Simulation summary

Ca$_2$Sb$_2$O$_8$ (P-1) by r²SCAN → bulk modulus of elasticity 96.8 GPa
WV$_2$ (P-3m1) by r²SCAN → bulk modulus of elasticity 219 GPa
CuHf$_4$C$_2$S (P-6m2) by r²SCAN → bulk modulus of elasticity 159 GPa
Ga$_2$Au$_2$SeS$_3$ (C2) by r²SCAN → bulk modulus of elasticity 31.7 GPa
CuBi$_2$SbO$_6$ (P2$_1$/c) by r²SCAN → bulk modulus of elasticity 59.1 GPa
Y$_2$CaK$_7$B$_{15}$O$_{30}$ (R32) by r²SCAN → bulk modulus of elasticity 42.4 GPa
Zr$_5$Sb$_3$ (P6$_3$/mcm) by r²SCAN → bulk modulus of elasticity 111 GPa
CdAg$_2$GeTe$_3$Se (Cm) by r2SCAN+rVV10 → bulk modulus of elasticity 44.4 GPa